Computed values

We ran HSE on a neutral V_Bi center in BiCrO3 (space group R32) (30 atoms per supercell) and found that its calculated largest energy gap near the Fermi level is 1.221 eV, its calculated E_gap (HOMO-LUMO) is 0.188 eV, its net magnetic moment of the simulation cell (spin only) is 15 Bohr magnetons and its maximum site-projected spin moment is 2.973 Bohr magnetons. Experiment gives undoped BiCrO3 (C2/c) a band gap of 2.7 eV (approximate value).